Simulation summary

r²SCAN predicts that Ta2GeSi3 in P4/nmm has a ΔHf of -0.30 eV per atom.

TPSS predicts that ZrP2O6F2 in P-3m1 (remark: doubtful: it includes the strain energy of another functional's geometry) has a ΔHf of -2.74 eV per atom.

HSE predicts that Nb3Mo5 in Fmmm has a ΔHf of -0.10 eV per atom.

GGA-PBEsol predicts that AlSiCN in P3m1 has a ΔHf of -0.86 eV per atom.

GGA-PBEsol predicts that RbNiAsF6 in P3 has a ΔHf of -2.08 eV per atom.

HSE gives Ba4Mg3ZnAl2 in Cm a ΔHf of -0.12 eV per atom.

GGA-PBEsol predicts that In2Al3P4As in R3m has a ΔHf of -0.38 eV per atom.

GGA-PBEsol predicts that LaAg2Al3 in P6/mmm has a ΔHf of -0.41 eV per atom.

PET-OMAD-S (machine-learned potential) predicts that fluorite-type Al2Cu in Fm-3m has a ΔHf of -0.18 eV per atom. When Al2Cu (θ, I4/mcm) is measured, the formation enthalpy is -40.2 kJ/mol, or -0.139 eV/atom.

r²SCAN predicts that Be2Zn3CdSe4Te2 in P1 has a ΔHf of -0.71 eV per atom.

GGA-PBEsol predicts that HgBe3S2Te2 in P3m1 has a ΔHf of -0.45 eV per atom.

GGA-PBEsol gives Sc2IrCo in Fm-3m a ΔHf of -0.71 eV per atom.

GGA-PBEsol predicts that Bi2PS in R-3m has a ΔHf of -0.08 eV per atom.

r²SCAN predicts that Au2HgSiTe4 in I-42m has a ΔHf of -0.07 eV per atom.

MS2 predicts that HfZrCu in I4mm (remark: doubtful: it includes the strain energy of another functional's geometry) has a ΔHf of -0.16 eV per atom.

SevenNet-0 (machine-learned potential) predicts that ZrSn3S4Se4 in P3m1 (remark: doubtful: it includes the strain energy of another functional's geometry) has a ΔHf of -0.62 eV per atom.

PET-MAD-S 1.6 (machine-learned potential) gives CuAlSiSe4 in I-4 a ΔHf of -0.66 eV per atom.

LAK gives Sc2CuAl in P4/mmm (remark: doubtful: it includes the strain energy of another functional's geometry) a ΔHf of -0.37 eV per atom.

r2SCAN+SOC gives HfAu in Pmma a ΔHf of -0.49 eV per atom.

r²SCAN predicts that Y3S2 in R-3m has a ΔHf of -1.85 eV per atom.

HSE gives In2SMoO8 in Cmmm a ΔHf of -1.28 eV per atom.

LDA gives MgAgInSn in P3m1 a ΔHf of -0.04 eV per atom.

rev-vdW-DF2 gives PSeCl in R3m a ΔHf of -0.28 eV per atom.

LDA predicts that cubic magnesium hexafluorozirconate has a ΔHf of -3.92 eV per atom.

SOGGA gives Sc2Mg in Cmcm a ΔHf of -0.03 eV per atom.

MS2 gives LuHfZr2N in P4/mmm (remark: doubtful: it includes the strain energy of another functional's geometry) a ΔHf of -0.68 eV per atom.

GGA-PBEsol gives ZrVCu2Ge4 in P4mm a ΔHf of -0.36 eV per atom.

r²SCAN gives MgZn3S3Se in R3m a ΔHf of -1.11 eV per atom.

GGA-PBEsol gives Ti2RhPtSi2 in P-6m2 a ΔHf of -0.93 eV per atom.

LDA gives RbMgN3O6 in R3 (remark: doubtful: it includes the strain energy of another functional's geometry) a ΔHf of -1.24 eV per atom.

AM05 predicts that FeCo2Ga3 in P4/mmm (remark: doubtful: it includes the strain energy of another functional's geometry) has a ΔHf of -0.27 eV per atom.

HSE predicts that HP3-silicon disulfide (remark: doubtful: it includes the strain energy of another functional's geometry) has a ΔHf of -0.70 eV per atom. As measured, SiS2 (Ibam) has a formation enthalpy of -250.6 kJ/mol (298 K).